Simulation summary

AgY2Ge2 in P4/mbm by PBE => formation energy per atom -0.73 eV atom⁻¹
MgRu in P4/mmm, No. 123 by PBEsol => computed band-gap energy 0.00 eV
Ba2CaTeO6 in I4/m by PBEsol => lowest optical-branch frequency at the BZ center (negative for an imaginary mode) 26.57 cm-1, mean high-frequency relative permittivity 4.011, static refractive index n(0) averaged over directions 2.003, Δn (n<sub>e</sub> − n<sub>o</sub>) 0.008
Pb<sub>3</sub>Se<sub>2</sub>Sn<sub>2</sub>Te<sub>3</sub> in I4mm, No. 107, +1.5% uniaxial strain along [110] by PBE => average Poisson strain -0.150 %
Al<sub>3</sub>C<sub>5</sub>Rb in Amm2, No. 38 by PBEsol => V/N 21.1 Å3/atom
MoS<sub>6</sub>Se<sub>2</sub>W<sub>3</sub> in Imm2, No. 44 by B3LYP => computed lowest direct bandgap 2.114 eV
ordered Sc<sub>0.5</sub>In<sub>0.5</sub>N in Amm2, No. 38 by PBEsol => conduction-band effective mass 0.36 m₀
AgLiMn<sub>2</sub>O<sub>4</sub> in P2/m, No. 10 by PBE => V/N 11.2 Å3/atom
Co<sub>3</sub>Fe<sub>3</sub>Ni<sub>2</sub> in Pmmm, No. 47 by PET-OMat-S (machine-learned potential) => formation energy per atom -0.02 eV atom⁻¹
O<sub>8</sub>Si<sub>3</sub>Ti in P3m1, No. 156, +1.5% biaxial strain in the (10-10) plane by optB88-vdW => directional harmonic mean hole mass ⟨1/m<sub>h</sub>*⟩⁻¹ 1.444 m₀
AlCo<sub>2</sub>Ni in P-6m2, No. 187 by MACE-MPA-0 (machine-learned potential) => lowest optical-branch frequency at the BZ center (negative for an imaginary mode) 105.9 cm-1
ordered CsCl<sub>0.5</sub>Br<sub>0.5</sub> in P4/mmm, No. 123, +2.4% biaxial strain in the (001) plane by LDA => strain energy per atom 5.767 meV atom⁻¹, average in-plane stress (σ<sub>xx</sub> + σ<sub>yy</sub>)/2 (tensile > 0) 1.105 GPa
Cr<sub>3</sub>N<sub>8</sub>Nb<sub>2</sub>Ti<sub>3</sub> in Pm, No. 6, +3.6% biaxial strain in the (010) plane, other dimensions held by PBEsol => magnetic moment 0.40 μ_B/atom
AsBi<sub>3</sub>Se<sub>6</sub>, sheet, +1.2% uniaxial strain along a shortest lattice vector by r2SCAN (remark: doubtful) => electron affinity 5.24 eV
cubic O<sub>3</sub>SnTi by SevenNet-l3i5 (machine-learned potential) => V/N 12.3 Å3/atom
Ca<sub>3</sub>Pb in Pm-3m, No. 221, -1% biaxial strain in the (110) plane by PBEsol => V/N 30.6 Å3/atom